{"formula": "CuBC4N4", "sg": "#215", "xc": "LDA", "computed maximum bandgap in the neighbourhood of the Fermi energy [eV]": 3.290, "computed HOMO-LUMO gap [eV]": 3.290}
{"formula": "MgNi2", "sg": "#227", "xc": "PBEsol+SOC", "average DOS within approximately ±0.4 eV of the Fermi level [states/eV per atom]": 0.894}
{"formula": "Mg2LaY2", "sg": "Cmcm", "case": "(001) surface, 11.0 Å film", "xc": "mBEEF", "remark": "doubtful: it includes the strain energy of another functional's geometry", "surface energy σ [J/m²]": 0.89}
{"formula": "Nb6Mo", "sg": "C2/m", "case": "(100) surface, 10.2 Å film", "xc": "r²SCAN+SOC", "surface energy σ [J/m²]": 2.48}
{"formula": "SnGe2SiSe8", "sg": "#3", "xc": "LAK", "average electron effective mass [m_e]": 1.12}
{"formula": "Ca3Zn2Si4", "sg": "C2/m", "case": "(001) surface, 16.2 Å film", "xc": "PBEsol", "surface energy σ [J/m²]": 1.12}
{"formula": "TiRu2Si(110) surface", "sg": "#225", "case": "14.7 Å film", "xc": "r²SCAN+SOC", "average DOS within approximately ±0.2 eV of the Fermi level [states/eV per atom]": 0.278}
{"formula": "Cu3Si2", "sg": "#166", "case": "neutral Si-on-Cu antisite (next to 6 Cu and 6 Si), 35-atom cell, Si-rich", "xc": "rev-vdW-DF2", "remark": "doubtful: it includes the strain energy of another functional's geometry", "defect formation energy [eV]": 1.35}
{"formula": "Hf2TlC(10-10) surface", "sg": "#194", "case": "14.3 Å film", "xc": "HSE06", "computed energy band gap [eV]": 0.00}
{"formula": "SrAu2SnSe4(010) surface", "sg": "#23", "case": "15.8 Å film", "xc": "SOGGA", "computed minimum vertical band gap [eV]": 1.102}
{"formula": "HfTi4NbN6", "sg": "#6", "case": "Pb incorporated on the Ti sublattice (site 4 of 4), 1 in 8", "xc": "r²SCAN", "substitutional energy [eV]": 8.21}
{"formula": "MoInO4", "sg": "#109", "xc": "r²SCAN", "ΔH_f [eV per atom]": -1.95}